Simulation summary

Task: estimate the PBEsol result for tetragonal NiPdFe2 (space group P4/mmm) ((001) in-plane biaxial strain of +3%, no out-of-plane cell relaxation) (remark: doubtful).
Answer: mean Fermi velocity 4.425 10⁵ m/s

Task: estimate the SCAN result for cubic Hf2Co (space group Fm-3m).
Answer: volume 18.7 Å³/atom

Task: estimate the PET-OMAD-S (machine-learned potential) result for PbSn4S5 (space group I4/mmm).
Answer: volume 24.0 Å³/atom

Q: What does PBE give for Cu (space group Fm-3m)?
A: The longitudinal speed of sound in a polycrystal is 4.828 km/s, the transverse speed of sound in a polycrystal is 2.390 km/s and the elastic Debye temperature is 348.8 K.
As measured, it has a longitudinal speed of sound of 4.7 km/s (polycrystal, 293 K), a transverse speed of sound of 2.33 km/s (293 K, ultrasonic) and a Debye temperature of 315 K (3-layer polytype, calorimetric, Debye curve fitted where Cm = half of 3R).

Task: estimate the PBEsol result for monoclinic ordered In0.25Ga0.75P (space group Cm) ((100) in-plane biaxial strain of +3.6%, no out-of-plane cell relaxation).
Answer: mean electron effective mass 0.08 m_e

Task: estimate the PET-OMAD-S (machine-learned potential) result for orthorhombic NbZrSi2 (space group Pmmm).
Answer: bulk modulus 150 GPa

Task: estimate the r2SCANh result for alpha-quartz germanium dioxide.
Answer: theoretical band gap 5.06 eV
Experimentally, GeO2 (P3121) has a band gap of 6.6 eV (hexagonal, quartz type).

Task: estimate the revTPSS result for trirutile-type nickel tantalate (AFM, alternating (001) planes).
Answer: theoretical smallest direct gap 1.506 eV